r²SCAN run on monoclinic Mo3 Nb1 W2 (C2/m, #12) finished: volume = 16.1 Å³/atom